Simulation summary

With DFT-PBEsol, we obtain for a 2D form of AlBN2 (remark: doubtful: the cell and its end members may not have kept one structure) a mixing enthalpy ΔH_mix with respect to BN and AlN in the same 2D structure of 289.9 meV atom⁻¹.